{"formula": "In2Ga3AlAs6", "sg": "C222", "case": "+3% biaxial strain in the (001) plane, other dimensions held", "xc": "GW (G0W0 from HSE06)", "calculated lowest direct band-gap energy E_dir [eV]": 0.790}
{"formula": "ordered ZnSiP1.5Sb0.5", "sg": "C2, no. 5", "case": "using the Zn2Si2As3Sb cell parameters", "xc": "PBEsol", "average nearest-neighbor distance ⟨dNN⟩ [Å]": 2.392, "P-site bond length averaged over the 4 nearest neighbours [Å]": 2.404}